Calculated properties

According to r2SCAN+SOC, Hf_Nb in A15 PtNb3 (1 out of 24) (remark: doubtful: it includes the strain energy of another functional's geometry) has a substitution energy E_sub of -0.4 eV. According to HSE06, As substituting for P (site 5 of 8) in In7GaP8 (space group Cm) (1 in 16) has a calculated maximum gap around the Fermi energy of 1.356 eV and a calculated occupied-unoccupied gap of 1.356 eV. At the PBEsol level, a tetragonal CoTiGe2(100) slab (space group #129) (5.5 Å thick film) shows a D(E) averaged from about 0.2 eV below to about 0.2 eV above E_F of 0.855 states/eV per atom. According to r2SCAN, In_Ga in tetragonal GaCo2Ir2Mn2Si (space group #115) (1 out of 4) has a D(E) averaged from about 0.4 eV below to about 0.4 eV above E_F of 0.391 states/eV per atom, a spin polarization near the Fermi level of 51.02 %, a total spin moment m_s of the cell of 36.65 μB and a largest on-site spin moment of 3.582 μB. According to r2SCAN, a neutral Ga vacancy (site 3 of 5) in InGa5Al2P8 (space group Pm) (32-atom cell, from the pure elements) has a formation energy of 4.7 eV. According to PBEsol, a tetragonal Fe4MnHf5(110) slab (space group #123) (8.8 Å thick film) has a surface energy of 2.5 J/m2. According to PBEsol, trigonal PuLaBr6 (space group #147) has a D_calc of 6.126 g/cm³, an average nearest-neighbor distance ⟨d_NN⟩ of 3.001 Å, an a of 7.857 Å, a c lattice constant of 8.745 Å, an average nearest-neighbor distance around Pu (CN = 9) of 3.024 Å and an average nearest-neighbor distance around La (CN = 9) of 3.079 Å. According to r2SCAN+rVV10, a trigonal CdCrO6I(11-20) slab (space group #149) (5.1 Å thick film) (remark: not the ground state) has a magnetization M of 0.1 μB per atom. According to MACE-MPA-0 (machine-learned potential), monoclinic Al8Ir2Ge (space group #12) has an arithmetic mean of the Voigt and Reuss shear moduli of 70.41 GPa, an E_Hill of 182.2 GPa and a VRH Poisson's ratio of 0.294. At the HSE06 level, orthorhombic Ni3CoMn4 (space group #42) (remark: not the ground state; doubtful) shows a calculated VBM–CBM gap of 0.0 eV. According to PBEsol, cubic RhSrKH6 (space group #216) (remark: without LO-TO splitting) has a highest Γ-point phonon frequency of 1882 cm-1. According to LDA, F_O (site 5 of 7) in beta-V2BaP4O14 (1 out of 28) has a total spin moment m_s of the cell of 9 μB and a largest on-site spin moment of 2.097 μB.